Simulation summary

- ZrAl2 [P6/mmm, No. 191], -3% [1-100] uniaxial strain: r²SCAN unit cell dimension a 4.316 Å, c 3.228 Å, density 4.546 g cm⁻³, ⟨d_NN⟩ 2.640 Å, shortest Zr–neighbor distance in the first coordination shell 2.940 Å, longest Zr bond length in the first coordination shell 3.228 Å [measured: unstrained ZrAl2 (C14, MgZn2 type Laves phase, P63/mmc): density = 4.56 g/cm³ (calculated from X-ray cell)]
- Mo2PtNi [Pmmm, No. 47]: TM density of electronic states g(E) within roughly 0.2 eV on either side of the Fermi level 0.852 states/eV per atom, Fermi velocity averaged over the Fermi surface 3.524 10⁵ m/s